low-density a-InGaZnO$_4$ model with ρ = 5.24 g·cm⁻³, O atom (bonded to 2 In, 1 Ga and 1 Zn; 3.52 Å from the defect) at interstitial H (charge +1; as a hydroxyl; nearest metals Ga at 2.4 Å, Zn at 2.4 Å, In at 3.1 Å, Ga at 3.3 Å and Ga at 3.3 Å) | DFT-r2SCAN (remark: not checked against measurements; a learned potential made the glass; without the cell's charged background, about 0.2 eV higher per unit of positive charge; with the core hole its sign may differ) | initial-state contribution to the O 1s binding energy shift from the average over O atoms in the defect-free film 0.02 eV | O 1s BE shift (initial state only, same atom, defective minus pristine) 0.02 eV